Calculated properties

We ran LAK on a neutral As-on-Ga antisite in In3GaPAs3 (space group Pmm2, no. 25) (32-atom host supercell) and found that its theoretical occupied-unoccupied gap is 0.071 eV. When a neutral S-on-Re antisite in ReSTe (space group I-4m2, no. 119) (24-atom host supercell) is calculated with PBEsol, the theoretical occupied-unoccupied gap is 0.000 eV.